Formula	System	Theory	Result
first intermediate (INT1) of the NH2O⁻-induced Si-Si bond cleavage in SiHF2-SiH3 (silicon cluster model) in water	3 further explicit waters, etchant at 1 mol/L, associative path; at this point: adduct	ωB97M-V/SMD//B3LYP-D4	Wiberg index of the scissile Si–Si bond to the leaving group 0.90; IAO partial charge of the central Si 1.31 e; IAO partial charge of the leaving silicon atom 0.28 e; Wiberg bond order of the new Si–O bond 0.51
second transition state in the aqueous oxidation of the Si-Si bond of SiF3-Si(SiH3)(GeH3)2 (a cluster model of SiGe) by peracetic acid	3 further explicit waters, etchant at 1 mol/L, multistep oxidation; at this point: Si-O forms, Si-Si breaks, O-O breaks and H transfer	ωB97M-V/SMD//B3LYP-D4	Wiberg index of the scissile Si–Si bond to the leaving group 0.69; IAO partial charge of the central Si 1.75 e; IAO partial charge of the leaving silicon atom -0.12 e
the first transition state in the aqueous cleavage of the Si-Si bond of SiH(SiH3)(OH)-SiH3 (a cluster model of silicon) by OH⁻ with N(CH3)4⁺	3 further explicit waters, etchant at 1 mol/L, its parts already together, associative path; at this point: Si-O forms and H transfer	ωB97M-V/SMD//B3LYP-D4	Wiberg index of the scissile Si–Si bond to the leaving group 0.96; IAO partial charge of the central Si 0.68 e; IAO partial charge of the leaving silicon atom 0.34 e; WBI(Si–O, forming) 0.10
first transition state in the aqueous oxidation of the Si-Si bond of SiH(SiH3)(OH)-SiH3 (a cluster model of silicon) by H2O2 with HCl	3 further explicit waters, etchant at 1 mol/L, its parts already together, multistep oxidation; at this point: Si-O forms and 2 H transfers	ωB97M-V/SMD//B3LYP-D4	Wiberg index of the scissile Si–Si bond to the leaving group 0.97; IAO partial charge of the central Si 0.60 e; IAO partial charge of the leaving silicon atom 0.40 e; WBI(Si–O, forming) 0.42
second transition state in the aqueous cleavage of the Si-Si bond of Si(OH)3-SiF3 (a cluster model of silicon) by OH⁻	3 further explicit waters, etchant at 1 mol/L, associative path; at this point: Si-Si breaks	ωB97M-V/SMD//B3LYP-D4	Wiberg index of the scissile Si–Si bond to the leaving group 0.40; IAO partial charge of the central Si 1.75 e; IAO partial charge of the leaving silicon atom 1.19 e
the intermediate in the aqueous oxidation of the Si-Si bond of SiH(OH)-SiH2 in the ring SiH(OH)(SiH2)5 (a cluster model of amorphous silicon) by H2O2	3 further explicit waters, etchant at 1 mol/L, multistep oxidation; at this point: adduct	ωB97M-V/SMD//B3LYP-D4	Wiberg index of the scissile Si–Si bond to the leaving group 0.78; IAO partial charge of the central Si 0.82 e; IAO partial charge of the leaving silicon atom 0.11 e
Int2 of Si-Si bond breaking in SiH(SiH3)2-SiH3 by HF2⁻ in aqueous solution (cluster model of silicon)	2 further explicit waters, etchant at 1 mol/L, associative path; at this point: with the bond broken and a new group on the center	ωB97M-V/SMD//B3LYP-D4	Wiberg index of the scissile Si–Si bond to the leaving group 0.05; IAO partial charge of the central Si 0.67 e; IAO partial charge of the leaving silicon atom 0.01 e; Wiberg bond order of the new Si–F bond 0.54
the third transition state in the aqueous cleavage of the Si-Si bond of Si(NH2)3-SiH3 (a cluster model of silicon-rich nitride) by HF2⁻	3 further explicit waters, etchant at 1 mol/L, associative path; at this point: Si-Si breaks	ωB97M-V/SMD//B3LYP-D4	Wiberg index of the scissile Si–Si bond to the leaving group 0.24; IAO partial charge of the central Si 1.79 e; IAO partial charge of the leaving silicon atom -0.26 e
third transition state in the aqueous oxidation of the Si-Si bond of Si(OH)3-SiH(SiH3)2 (a cluster model of silicon) by peracetic acid	3 further explicit waters, etchant at 1 mol/L, multistep oxidation; at this point: Si-O forms, Si-Si breaks, O-O breaks and H transfer	ωB97M-V/SMD//B3LYP-D4	Wiberg index of the scissile Si–Si bond to the leaving group 0.68; IAO partial charge of the central Si 1.61 e; IAO partial charge of the leaving silicon atom -0.03 e
intermediate in the aqueous oxidation of the Si-Si bond of SiH(SiH3)(OH)-SiH3 (a cluster model of silicon) by peracetic acid with HF	3 further explicit waters, etchant at 1 mol/L, its parts already together, multistep oxidation; at this point: adduct	ωB97M-V/SMD//B3LYP-D4	Wiberg index of the scissile Si–Si bond to the leaving group 0.96; IAO partial charge of the central Si 0.66 e; IAO partial charge of the leaving silicon atom 0.37 e
first intermediate in the aqueous oxidation of the Si-Si bond of Si(OH)-Si at a corner of a ten-atom cage cut from silicon and capped with H, as on a (111) face (a cluster model of silicon) by H2O2 with NH3	3 further explicit waters, etchant at 1 mol/L, its parts already together, multistep oxidation; at this point: adduct	ωB97M-V/SMD//B3LYP-D4	Wiberg index of the scissile Si–Si bond to the leaving group 0.88; IAO partial charge of the central Si 0.80 e; IAO partial charge of the leaving silicon atom 0.14 e
the second transition state in the aqueous oxidation of the Si-Si bond of SiF3-SiH3 (a cluster model of silicon) by peracetic acid with HF	3 further explicit waters, etchant at 1 mol/L, its parts already together, multistep oxidation; at this point: Si-O forms, Si-Si breaks and O-O breaks	ωB97M-V/SMD//B3LYP-D4	Wiberg index of the scissile Si–Si bond to the leaving group 0.71; IAO partial charge of the central Si 1.73 e; IAO partial charge of the leaving silicon atom 0.33 e